Crystal & Symmetry & Case & Method & Result \\
\hline
rhombohedral HgZn2S3 & R3, #146 & tellurium atom occupying a sulfur lattice site (site 2 of 4), 1 in every 24 substituted & PET-OMAD-S (machine-learned potential) & substitutional energy 0.8 eV \\
chalcopyrite ZnSnP2 & - & nitrogen atom occupying a phosphorus lattice site, 1 in every 16 substituted & r²SCAN & substitutional energy 1.3 eV \\
monoclinic HfSnS3Te & Cm, #8 & neutral missing sulfur atom (site 6 of 6), 24-atom host supercell & r²SCAN+D3(BJ) & average DOS within approximately ±0.4 eV of the Fermi level 0.289 states/eV per atom \\
trigonal TaFeTe2 & P3m1, #156 & ultrathin sheet, number of layers: 2 & r²SCAN+D3(BJ) & cleavage energy 0.4 J/m2 \\
tetragonal V5Ru2Fe & I4/mmm, #139 & - & SevenNet-0 (machine-learned potential) & c44 56.46 GPa; Poisson's ratio (Voigt–Reuss–Hill average) 0.386; longitudinal acoustic velocity (polycrystalline average) 5.703 km/s; transverse wave speed c_T in a polycrystalline solid 2.458 km/s; Debye temperature Θ_D from the average sound velocity 349.5 K \\
(11-20)-oriented hexagonal MoNiCu surface & P-6m2, #187 & 10.2 Å slab & GGA-PBEsol & surface energy γ 2.8 J/m2 \\
MnPd6Bi & P4/mmm & Pt substituting for Pd (next to 2 Bi, 2 Mn and 8 Pd), 1 in 24 & r²SCAN & substitutional energy 0.0 eV \\
orthorhombic Mn2Fe2Co & Fmmm, #69 & - & HSE & magnetic moment per atom 2.9 μB/atom \\